First-principles data

DFT-r2SCAN gives Pt4GeSi3 (P21) a volume of 15.5 Å³/atom.

PET-MAD-S 1.6 (machine-learned potential) predicts that TaVS5 (I4mm) has a volume of 31.6 Å³/atom.